DFT results

| compound | space group | system | theory | remark | result |
|---|---|---|---|---|---|
| Np2Na6O7N | Cm | middle impurity pair | MS-B86bl | doubtful: it includes the strain energy of another functional's geometry | interaction energy of the pair (negative for attraction) 0.143 eV |
| CaBa2SeO6 | Fm-3m | (110) face, t_film = 5.8 Å | HISS+SOC | doubtful: it includes the strain energy of another functional's geometry | surface energy 1.29 J/m² |
| SnMgKRbTe4 | I222 | - | HLE17 | - | calculated band gap 1.32 eV |
| Bi2GaIn8 | Immm | - | r²SCAN | - | density of states within about 0.4 eV of the Fermi level 0.423 states/eV per atom |
| AuLa2 | Pnma | (001) face, t_film = 18.8 Å | SG4 | - | work function 2.46 eV |
| Co3Mn | P-6m2 | (11-20) face, t_film = 6.1 Å | GGA-PBEsol | doubtful: the cells may differ in a second way, such as a distortion that only some of them made, so their differences needn't come from the stated change | largest spin moment on one atom 3.853 μB |
| Zr3O | P6_322 | Mo on the Zr site (MoZr), on 1 of 18 sublattice sites | PET-OMAD-S (machine-learned potential) | - | substitution energy 1.72 eV |
| ZrHf2S2Se4 | C2/m | 2D form, thickness of 2 layers | HSE06+D3 | - | electron affinity 4.95 eV |